DFT results

Crystal & System & Method & Remark & Smallest-magnitude principal value of the ²⁹Si hyperfine tensor [MHz] & Intermediate-magnitude principal value of the ²⁹Si hyperfine tensor [MHz] & ²⁹Si principal hyperfine coupling constant of largest magnitude [MHz] \\
\hline
silicon & Ga–Pt complex ($\mathrm{Ga_{Si}}$–$\mathrm{Pt_{Si}}$), charge 0, spin 1/2, about Cs symmetry, nucleus: Si with 3 Si at 2.34 to 2.36 Å and 1 Ga at 2.39 Å, 4.01 Å from the atom with the most spin & HSE06 & the isotropic part lacks core polarization & -22.9 & -23.2 & -40.1 \\
4H-silicon carbide & substitutional Re on the Si site ($\mathrm{Re_{Si}}$), 4H polytype, charge +2, spin 1/2, on the quasi-cubic site of Si, about C1 symmetry, nucleus: Si with 4 C at 1.87 to 1.92 Å, 3.17 Å from the atom with the most spin & HSE06 & the isotropic part lacks core polarization & -38.0 & -38.1 & -53.3 \\